We ran r2SCAN meta-GGA on selenium dissolved at low concentration in CoRu7 in #187 (remark: it replaces Ru; with a chemical potential of 0.0 eV for the replaced atom) and found that its impurity solution energy relative to its pure element is 1.46 eV. When Cl on S's site next to Se on S's site in 2H-MoS2 in P63/mmc is calculated with r2SCAN meta-GGA (remark: Cl_S–Se_S(0) has its parts in two layers), the (0/+) level relative to the valence band maximum is 0.70 eV. We ran HSE06 hybrid DFT on substitutional Al on the Zn site (AlZn) in ordered Cd0.5Zn0.5Se in #122 and found that its (0/+) level relative to the valence band maximum is 1.88 eV and its (0/+) level's depth below the conduction band minimum is 0.02 eV. We ran HSE06 hybrid DFT on the (110) surface of Ge7Si25 in P1 (ending in Ge4Si4 over Ge2Si6, from the bulk band edges) and found that its VBM depth below vacuum is 5.06 eV. We ran r2SCAN+rVV10 on Sr2PtGa in #160 and found that its monolayer strain on release from the crystal is 1.2 %, its repeat distance per layer in the bulk is 8.00 angstrom and its nearest atom-pair distance across the interlayer gap is 4.69 angstrom. When the CrFe3Al2(021) surface in #65 (terminated by a half layer of Fe over Al) is calculated with r2SCAN meta-GGA, the E_vac − EF is 4.22 eV. When the Zr6FeAl2(10-10) surface in #189 (terminated by Zr over Al) is calculated with r2SCAN meta-GGA, the sphere-integrated magnetic moment of the topmost iron atoms is 1.35 μB. We ran r2SCAN meta-GGA on migration of the Al_Cd–V_Cd pair in cadmium telluride (CdTe) in #216 (zinc-blende, q=-1) and found that its 3D migration barrier is 1.70 eV and its highest saddle-point energy for solute jumps is 1.70 eV. We ran r2SCAN+rVV10 on the C6H3B3F9K3(010) surface in #2 (terminated by F over KHF) and found that its calculated surface electronic gap is 4.96 eV. When a Si vacancy (VSi) in wadsleyite (magnesium orthosilicate) in #74 is calculated with r2SCAN with HSE06 band edges (remark: further charges may be stable), the zero-phonon line for electron capture in charge state -3 is 2.39 eV, the E_rel (e⁻ capture at q = -3) is 1.45 eV, the average phonon energy ⟨ħω⟩ for electron trapping at a defect of charge -3 is 65 meV, the HR factor S, lower limit (e⁻ capture, charge state -3) is 22.1, the classical barrier for electron capture by multiphonon emission at a center of charge -3 is 0.15 eV and the luminescence band maximum for radiative capture of an electron by the defect with charge -3 is 0.94 eV. We ran HSE06 hybrid DFT on Lu2CCl2 in R-3m and found that its calculated single-layer band gap is 1.72 eV. When the ZnNi9O10(10-1) surface in #2 (terminated by 2 O (out of Ni2O2) over 2 Ni (out of Ni2O2), Ni2O2 and ZnNiO2, from the bulk band edges) is calculated with HSE06 hybrid DFT, the VBM depth below vacuum is 7.72 eV.